{"compound": "hydroxylated monoclinic ZrO2(-111), with 4.5 bridging OH per nm²", "system": "surface Zr atom (bonded to 6 O, and to S of the adsorbate; 1.6 Å below the adsorbate-free surface's top heavy atom) beside intact adsorbed PhSH, coverage 0.75 per nm²", "method": "PBEsol ΔSCF on r2SCAN+rVV10 geometries", "remark": "its lab check passed, but had no case like this; at best metastable, as a reacted form is lower; less sure for a transition metal in a compound", "core-level Zr 3d5/2 binding-energy shift (relative to the substrate's own line) [eV]": -0.29}
{"compound": "α-cristobalite-type SiO2(101) with a surface fluorine concentration of 4.9 × 10¹⁸ atoms m⁻²", "system": "Zr atom (in C9H17N2Zr; bonded to 2 N and 5 C, and to F of the surface) of reacted ZrCp(NMe2)3 (split into C9H17FN2Zr (with F from the slab, with no bond to the surface) and C2H6N (on Si)), adsorbate coverage of 0.61 per nm²", "method": "PBEsol ΔSCF on r2SCAN+rVV10 geometries", "remark": "not checked against measurements; other products may be lower; less sure for a transition metal in a compound", "core-level Zr 3d5/2 binding-energy shift (relative to Zr bonded to 3 N and 5 C in gaseous ZrCp(NMe2)3) [eV]": 0.95}